Calculated properties

- MgScPdNi (F$\bar{4}$3m, No. 216): WC density of states within about 0.2 eV of the Fermi level 0.637 states/eV per atom, mean Fermi velocity 5.447 10⁵ m/s, elastic constant C12 95.80 GPa
- CeIrAl$_4$Ga$_2$ (P4/mmm, No. 123), +2.25% shear strain between [110] and [001]: HSE density of states within about 0.2 eV of the Fermi level 0.353 states/eV per atom, energy relative to the unstrained cell 2.092 meV/atom, shear stress 1.644 GPa
- Cu$_3$AsSe$_4$ (P$\bar{4}$3m, No. 215): HSE density of states within about 0.2 eV of the Fermi level 0.167 states/eV per atom
- Hg$_4$SnS$_5$ (R$\bar{3}$m, No. 166): vdW-DF-C09 density of states within about 0.2 eV of the Fermi level 0.208 states/eV per atom
- Mn$_5$Co (Cmmm, No. 65): WC (remark: doubtful: the run may have ended in a false, metastable or unconverged electronic or spin state) density of states within about 0.2 eV of the Fermi level 1.483 states/eV per atom, largest spin moment on one atom 0.007 μB
- AgSc2CSn (P4/mmm), on the lattice of MgSc2CSn: WC density of states within about 0.2 eV of the Fermi level 0.418 states/eV per atom
- Mo$_3$Al$_2$ (P4/mbm, No. 127), at 10 GPa: DFT-LDA density of states within about 0.2 eV of the Fermi level 0.796 states/eV per atom
- Au5Zn3 (P4/mmm), +1% biaxial strain in the (001) plane: GGA-PBEsol density of states within about 0.2 eV of the Fermi level 0.233 states/eV per atom, energy relative to the unstrained cell 0.875 meV/atom, mean in-plane stress, positive in tension 1.108 GPa
- PbCrF$_6$ (I4/mmm, No. 139), on the lattice of PbMoF6: r²SCAN density of states within about 0.2 eV of the Fermi level 0.708 states/eV per atom, spin polarisation near the Fermi level 100 %
- BaIrO2 (Cmcm), +1% biaxial strain in the (010) plane: MGGAC density of states within about 0.2 eV of the Fermi level 0.410 states/eV per atom
- AgNi$_3$Cu$_3$Al (R3m, No. 160): rev-vdW-DF2 density of states within about 0.2 eV of the Fermi level 0.548 states/eV per atom
- Nb$_2$TaMo$_6$ (C2/m, No. 12), -4.5% uniaxial strain along [100], other dimensions held: MS2 density of states within about 0.2 eV of the Fermi level 0.490 states/eV per atom
- Nb3Ru2Mo3 (Immm): mBEEF density of states within about 0.2 eV of the Fermi level 1.005 states/eV per atom
- Pt$_3$CuGe$_6$ (R$\bar{3}$m, No. 166): GGA-PBEsol density of states within about 0.2 eV of the Fermi level 0.341 states/eV per atom
- V$_2$CrIr$_2$CuGa$_2$ (P$\bar{4}$m2, No. 115), on the lattice of Ti2CrIr2CuGa2: v2-sregTM density of states within about 0.2 eV of the Fermi level 0.467 states/eV per atom
- PdAu$_6$Sn (I4/mmm, No. 139): DFT-LDA density of states within about 0.2 eV of the Fermi level 0.263 states/eV per atom